Calculated properties

| Crystal | Symmetry | Method | Result |
|---|---|---|---|
| Ba3Mg2Au4In2 | P-3m1 | r2SCAN | dNN(Mg–Au) 2.66 Å; dNN(Au–In) 2.76 Å; dNN(Ba–Au) 3.38 Å |
| Rb2PoAt6 | I4/m | r2SCAN+rVV10 | dNN(Po–At) 3.11 Å; dNN(Rb–At) 3.86 Å |
| vanadium aluminum carbide | R3m | r2SCAN | dNN(V–C) 2.01 Å; dNN(V–Al) 2.72 Å |
| rubidium lithium thorium chloride (RbLiThCl6) | P-31c | r2SCAN+rVV10 | dNN(Li–Cl) 2.59 Å; dNN(Th–Cl) 2.69 Å; dNN(Rb–Cl) 3.24 Å |
| cesium cobalt manganese selenide (Cs2CoMnSe4) | C2/c | r2SCAN+rVV10 | dNN(Co–Se) 2.33 Å; dNN(Mn–Se) 2.38 Å; dNN(Cs–Se) 3.56 Å |
| sodium europium indium antimonide (Na2EuInSb2) | Pmc21 | r2SCAN+rVV10 | dNN(In–Sb) 2.93 Å; dNN(Na–Sb) 3.07 Å; dNN(Eu–Sb) 3.28 Å |
| WSb2S | C2/m | r2SCAN | dNN(W–S) 2.38 Å; nearest-neighbour Sb–Sb distance 2.85 Å |
| C32H37BrO5 | P1 | r2SCAN+rVV10 | dNN(C–H) 1.08 Å; dNN(C–O) 1.21 Å; nearest-neighbour C–C distance 1.33 Å; dNN(C–Br) 1.90 Å |
| BaAgAl2 | R-3m | r2SCAN | dNN(Ag–Al) 2.65 Å; dNN(Ba–Al) 3.62 Å |
| rhodium platinum indium boride (Rh2PtInB) | P4/mmm | r2SCAN | dNN(Pt–B) 2.07 Å; dNN(Rh–B) 2.07 Å; dNN(Pt–In) 2.93 Å |
| Fe3Pt2 intermetallic | I4/mmm | r2SCAN | nearest-neighbour Fe–Fe distance 2.56 Å; dNN(Fe–Pt) 2.65 Å |
| strontium nickel technetium oxide (Sr3NiTc2O9) | P-3m1 | r2SCAN+U | dNN(Tc–O) 1.90 Å; dNN(Ni–O) 2.03 Å; dNN(Sr–O) 2.74 Å |